Simulation summary

[BEEF-vdW on rescaled rev-vdW-DF2 geometries] single H-for-Zr substitution 1.1 Å under the terminating Si plane of ZrSi₂(021), axes c < a < b, H sits at the side of the vacancy, whose formation is included (remark: the same calculation in rev-vdW-DF2 missed its lab check on pure metals; metastable, as the impurity lies lower away from the site): H-for-Zr substitution energy vs. ½ H₂(g) and bulk Zr = 4.08 eV, ΔE_seg (this site minus the equivalent site at 4.6 Å depth) = -0.57 eV
[r2SCAN+rVV10] amorphous SiO2 with 4.1 OH per nm², band of the O-H stretch of hydrogen-bonded OH bonded to Si (the highest in wavenumber of 3 such; one mode per cell) at the reacting site after the step O-H* + SiMe3(NC4H8) → O-SiMe2(NC4H8)* + CH4, 1.5 nm² cell (remark: not checked against measurements; one small patch, and a learned potential made the glass; the product may have lower forms): out-of-plane IR intensity per cell = 12 km/mol
[r²SCAN] wurtzite AlN (P63mc), Ge on Al's site next to interstitial N, charge -2, Cs symmetry, atom: the defect's N, with 1 Ge, 4 Al and 3 N as neighbours: Einstein wavenumber ν̃_E in the stiffest direction with the remaining atoms held fixed = 853 cm-1, ν̃_E (intermediate-stiffness axis, all other atoms fixed) = 599 cm-1, single-atom vibrational frequency in the softest direction with all other atoms frozen = 509 cm-1
[r2SCAN+rVV10] single Fe adatom on Ru(0001), with a quarter layer of O in hcp hollows (2×2), including reactions with the surface (remark: this method missed its lab check; it reacts with the surface, and a lower structure may well be missing; the slab's magnetism may be an artefact): binding energy relative to the free atom (positive = bound) = 3.69 eV
[HSE06 ΔSCF on r2SCAN+rVV10 geometries] clean (0001) surface of β-Si₃N₄, surface Si atom (bonded to 3 N, and to F of the adsorbate; 0.3 Å below the adsorbate-free surface's top heavy atom; one of 3 alike) beside the adsorbed product of the step WF5* → WF4* + F* (earlier: WF6 dissociates at its bond to F), θ = 0.67 nm⁻² (remark: its lab check passed, but had no case like this; the surface is metastable, as it has a lower form; the product may have lower forms): Si 2p3/2 BE (vs. E_vac of the adsorbate-free surface, one-point calibration to experiment) = 108.16 eV, XPS chemical shift of Si 2p3/2 from the substrate component = 1.35 eV
[r²SCAN] Mo Σ5 (001) twist GB (bcc) with In, 1 solute atom per 0.99 nm² (remark: only its sign was checked against measurements): Rice-Wang change in work of separation per solute atom, solute left in its as-cleaved position (negative if embrittling) = -1.43 eV, change in the Griffith work of interfacial separation due to the solute (solute left at the site where cleavage finds it) = -0.23 J/m2
[ωB97X-D3(BJ)] product complex of the gas-phase protolysis Rh(EtCp)(CO)2 + PH3 → Rh(PH2)(CO)2 + EtCpH, singlet; EtCpH: 1-ethylcyclopentadiene: H–C separation for the bond created by the reaction = 1.10 angstrom, H-C MBO (bond formed on reaction) = 0.95
[LAK on r2SCAN geometries] reduced-density amorphous InGaZnO₄ (ρ = 5.24 g cm⁻³), O atom (neighbours Ga at 1.83 Å (which has 2 O), Zn at 1.87 Å (3 O), Zn at 1.98 Å (4 O); 2.76 Å from the defect) at an O vacancy holding one H (charge 0; as H on metal; the missing O was bonded to 2 Ga and 1 Zn; nearest metals Ga at 2.1 Å, Ga at 2.5 Å, Zn at 2.7 Å, Ga at 3.4 Å and In at 3.4 Å) (remark: not checked against measurements; a learned potential made the glass; this form is never the stable one in HSE06): isotropic ¹⁷O hyperfine constant a_iso = -71.0 MHz, smallest-magnitude principal value of the ¹⁷O hyperfine tensor = -54.0 MHz, intermediate-magnitude ¹⁷O A-tensor principal component = -55.0 MHz, largest-magnitude principal value of the ¹⁷O hyperfine tensor = -106 MHz
[r2SCAN ΔSCF on r2SCAN+rVV10 geometries] bare Rh(111), Si atom (in C2H6Si; bonded to 2 C, and to 3 Rh of the surface) of the adsorbed product of the step SiMe3* → SiMe2* + Me* (earlier: SiMe3(NMe2) dissociates at its bond to NMe2), coverage 1.01 per nm² (remark: its lab check passed, but had no case like this; the product may have lower forms): BE(Si 2p3/2) relative to the Fermi edge with single-line experimental calibration = 99.10 eV
[r²SCAN] TaN(001)/a-HfO₂/TaN(001) MIM structure with 4.8 added oxygen atoms per nm², Hf atom (bonded to 6 O at 2.06 to 2.36 Å and 1 N at 2.51 Å; 2.6 Å from the defect's centre; 2.9 Å into the amorphous HfO2 from the electrode's outer plane) at H on O's site (1.9 Å into the amorphous HfO2 from the electrode's outer plane) in a stack (remark: one small model of the interface; the stack has a lower, rebuilt form; includes a wider rearrangement of the stack; atoms move off their sites): ground-state Bader charge of Hf = 2.69 e, on-site electron population difference, core-hole state minus ground state, in bands within ~1 eV of E_F = 0.33
[rev-vdW-DF2 with HSE06 band edges] rhombohedral Bi2Te3 (R-3m), Sb on Bi's site, with the pure elements as reservoirs (remark: not checked against measurements): formation energy with the Fermi level at midgap = 0.28 eV, favoured charge state with the Fermi energy at the middle of the band gap = 0.00 e
[r²SCAN] monoclinic Ga₂O₃, pair made of zirconium substituting for gallium and the oxygen self-interstitial (Zr_Ga–Oᵢ), charge state -1, at the Ga site coordinated by 6 O at 1.94–2.07 Å (remark: such values missed their lab check): average initial-state O 1s core-level shift (CLS, binding-energy scale) from pristine bulk for 2 atoms in the shell 3.1 Å from the defect center, higher in value of the shell's 2 environments = -0.47 eV, initial-state O 1s core-level shift (CLS) in binding energy vs. pristine bulk, mean over 2 atoms 3.5 Å from the defect centre = -0.48 eV
[r²SCAN] amorphous Ga-Zn oxide (Ga:Zn = 1:2), Zn atom (bonded to 5 O; 3.61 Å from the defect) at an O vacancy holding one H (charge +1; as H on metal; the missing O was bonded to 1 Ga and 3 Zn; nearest metals Zn at 1.8 Å, Zn at 1.9 Å, Zn at 2.8 Å, Ga at 3.0 Å and Zn at 3.2 Å) (remark: not checked against measurements; a learned potential made the glass; includes a lasting rearrangement of the glass; without the cell's charged background, about 0.2 eV higher per unit of positive charge; with the core hole its sign may differ): initial-state zinc 1s core-electron binding energy minus its mean value in the film without defects = -0.59 eV, initial-state zinc 1s core-electron binding energy minus that of the same atom without the defect = -0.02 eV
[optB88-vdW//rev-vdW-DF2] CN adsorbed on the η2-phase CuAl (001) surface, Al/Cu-terminated, in the b < c < a cell setting, surface cell area 1.23 nm² (remark: not checked against measurements): adlayer formation energy per adsorbate at 0.8 nm⁻², from CH₄(g), NH₃(g) and H₂(g) = 1.67 eV, adlayer formation energy per adsorbate at 4.1 nm⁻², from CH₄(g), NH₃(g) and H₂(g) = 1.79 eV
[r²SCAN] ZnSe (F-43m), N on Se's site at the Se core of the 30° Shockley partial, Burgers vector 1/6⟨112⟩, line along ⟨110⟩, glide plane (111), lowest core structure found, one defect per 16.0 Å of line: d_NN(N), bulk, q = -1 = 1.96 angstrom, Löwdin charge of N in the bulk, charge state -1 = -1.61 e
[r²SCAN] Al3 Nb1 (I4/mmm), D022 structure, uniaxial tension along [001] at a constant hydrostatic pressure of 4 GPa, all other stress components relaxed, stress and strain measured from the hydrostatic state (remark: past the first instability in r2SCAN): separation of the neighboring aluminum atoms pulled apart most under tensile loading to 32.5% strain = 3.369 angstrom
[LDA] lanthanum and fluorine co-doped monoclinic HfO₂ (P21/c) with cation-site and anion-site dopant fractions of 12.5% and 6.25% respectively, no applied stress, one SQS realization with cell contents Hf₂₈La₄O₆₀F₄ (remark: not checked against measurements): mean electronic dielectric constant = 4.80
[HISS] periclase (MgO), zinc substituting for magnesium (Zn_Mg), spin magnetic moments of 1 and 0 μB in charge states +1 and 0, respectively (remark: such values missed their lab check): accepting-mode phonon energy ħΩ for charge state +1, along the +1/0 configuration coordinate = 54 meV, E(q = 0, R_eq of q = +1) − E(q = 0, R_eq of q = 0) = 1.04 eV, Huang–Rhys factor in charge state 0, starting from the geometry of charge state +1 = 15, accepting-mode phonon energy ħΩ for charge state 0, along the +1/0 configuration coordinate = 61 meV, photoluminescence linewidth at 0 K for recombination of a conduction-band electron with the defect in charge state +1 = 0.67 eV
[PBEsol (partly with r2SCAN force constants) + T-matrix and Boltzmann transport] w-InN, tungsten substituting for indium (W_In), charge state +3, free-carrier scattering neglected, defect concentration 1 × 10²⁰ cm⁻³, directionally averaged (remark: the same calculation in r2SCAN missed its lab check on dopants that give free carriers; from a small supercell, whose images affect the defect strongly; the host's gap nearly or wholly closes in this functional): lattice thermal conductivity κ_L at 300 K in the mass-only approximation for defect scattering = 77.8 W/m·K
[RPBE on r2SCAN geometries] Co1 Si2 (Fm-3m), bismuth substituting for silicon (Bi_Si), element-rich limits at μ_i = μ_i(pure element) or where a vacancy formation energy reaches zero, other compounds neglected (remark: not checked against measurements): solution energy of Bi under Co-rich conditions, relative to bulk Bi = 2.62 eV, solution energy of Bi under Si-rich conditions, relative to bulk Bi = 3.24 eV
[r2SCAN on HSE06 geometries] 3C-SiC (F-43m), copper substituting for silicon (Cu_Si), 3C polytype, charge -1, spin 1, about C3v symmetry, nucleus: C with 4 Si at 1.88 to 1.90 Å, 4.77 Å from the atom with the most spin, mean of 6 alike: net spin within the atom's Voronoi cell = 0.032 electrons
[rev-vdW-DF2] reaction HfHCp(NH)Cl* → HfCp(NH)Cl* + H* on Hf/N-terminated HfN(100): length of the breaking Hf-H bond in the transition state = 3.56 angstrom, magnitude of the imaginary frequency at the transition state in the rigid-slab approximation = 177 cm-1, q_Bader(ads) at the TS = -1.12 e, ZPVE correction to the forward barrier height = -0.08 eV
[r2SCAN+rVV10] zinc blende Zn₀.₆₇Mg₀.₃₃O doped with Zr on 2.08% of cation sites, charge-compensated by cation vacancies on 2.08% of cation sites, no applied stress, one SQS realization with cell contents Zn₃₀Mg₁₆ZrO₄₈ (remark: not checked against measurements): energy referenced to the wurtzite polymorph = 43.2 meV per formula unit
[r2SCAN+rVV10] amorphous phase of Sc₂O₃, one triplet O2 molecule, at the minimum-energy site of one simulation cell, centre 2.32 Å from the closest atom of the guest-free glass, closest contact O···Sc = 2.38 Å (remark: not checked against measurements; a learned potential made the glass; the search can miss sites where the gas takes an electron or reacts; the gas is partly an ion, which semilocal DFT favours; some of the gas's spin passes to the glass): solution energy (relative to the free gas, negative if bound) = 0.54 eV, zero-point energy correction to the solution energy = 0.05 eV
[r²SCAN] Ag3 Sn1 (Pmmn), D0a, b < c < a, (010)[001] shear, other stress components relaxed: strain normal to the shear plane at 12.2% shear strain = 1.9 %, strain normal to the shear plane at 14% shear strain = 2.1 %
[HSE06 on r2SCAN geometries] amorphous In-Ga-Zn oxide (In:Ga:Zn = 4:1:1), O atom (bonded to 4 In; 3.17 Å from the defect) at interstitial H (charge +1; as a hydroxyl; nearest metals Zn at 2.5 Å, In at 2.6 Å, In at 2.6 Å, In at 3.3 Å and Zn at 3.4 Å) (remark: such values missed their lab check; a learned potential made the glass): nuclear quadrupole coupling constant C_Q of ¹⁷O = -1.60 MHz
[HSE06 on r2SCAN geometries] an extra Mg atom in amorphous SiOCN with 11% H, mean over cells' lowest sites (remark: not checked against measurements; the glass is a bond-switching model): (2+/0) charge transition level above the VBM = 2.64 eV
[HISS] V_O–2H complex near the Al₂O₃/As-terminated In₀.₅Ga₀.₅As(001) interface, 1.0 Å into the amorphous Al₂O₃ from interface 1, the upper (001) face of In₀.₅Ga₀.₅As terminated in arsenic, against Al₂O₃ (remark: one site in one model; shallow levels aren't counted; includes a wider rearrangement of the stack): stable charge state across the In₀.₅Ga₀.₅As band gap = 0.00 e
[RPBE on r2SCAN+rVV10 geometries] ferroelectric Pca2_1 HfO₂(001) film sandwiched between Pt(110) electrodes under short-circuit conditions, 8 cation planes thick, fcc Pt strained to fit the film, abrupt single-domain model, polarization counted from cubic fluorite, polarized from bottom to top, with one O moved from the film's outermost layer into the electrode at the top interface, one per 79 Å², neutral cell (remark: the same calculation in r2SCAN+rVV10 missed its lab check; the electrode is strained by up to 6.2%; an electrode reconstructed; the defect may be spread over several sites): energy to transfer that O atom into the electrode = 3.72 eV
[LAK on r2SCAN geometries] amorphous In-Ga-Zn oxide (In:Ga:Zn = 1:2:1), O atom (bonded to 1 In and 2 Ga at 1.86 to 2.21 Å), defect-free, quenched sample 6 (remark: such values missed their lab check; a learned potential made the glass): nuclear quadrupole coupling constant C_Q of ¹⁷O = 4.25 MHz
[B2GP-PLYP-D3(BJ)//ωB97X-D3(BJ)] gas-phase dissociative electron attachment e⁻ + Co(acac)(CO) → Co(acac)⁻ + CO, acac: acetylacetonato (remark: not checked against measurements): thermodynamic energy threshold E_thr at 0 K = 2.06 eV
[a mean-field microkinetic model on optB88-vdW//rev-vdW-DF2 (worse than guessing on published processes)] thermal ALD of RhAl on Al/Rh-terminated RhAl(110) from Rh(acac)(CO)2, then AlH(CH3)2, doses: 10 Pa for 2 s then 100 Pa for 10 s, with 5 s purges, acac: acetylacetonate (remark: this model missed its lab check; the model has no sink for the precursor's carbon, so any that stays limits growth; saturation is unsure, as dense layers rebuild the surface; the cycles deposit an excess of the co-reactant's metal, with solid C favoured; the co-reactant alone keeps depositing its own metal; not yet steady): net areal density of Al atoms added per cycle at 300 °C = 5.4 atoms/nm², net areal density of Rh atoms added per cycle at 300 °C = 0.00 atoms/nm², net areal density of Al atoms added per cycle at 400 °C = 31 atoms/nm²